the Rh(fcc)/W(bcc, 7 ML)/Rh(fcc) stack in the (111)/(110)/(111) orientation (written from the bottom layer up, lattice-matched with 6:5:6 surface cells, strains up to 2.6%, close-packed rows misoriented by 19° at the lower interface and 19° at the upper, upper lead a twin of the lower) was studied in r²SCAN (remark: an idealized interface), where its Bader charge transfer per unit area, bottom Rh (positive when this Rh donates electrons) equals -4.4 e/nm², its net Bader charge of the W normalized to interface area equals 8.7 e/nm² and its net Bader charge per unit area of the upper Rh equals -4.4 e/nm².

the fcc-Rh(111)/C40-NbSi₂(0001) interface (bottom-to-top order, commensurate at 3:1 surface unit cells, ≤1.5% strain, close-packed directions aligned) was studied in r²SCAN (remark: an idealized interface), where its Bader charge transfer per unit area, bottom Rh (positive when this Rh donates electrons) equals -6.4 e/nm² and its Bader-partitioned net charge per unit area of the upper NbSi₂ equals 6.4 e/nm².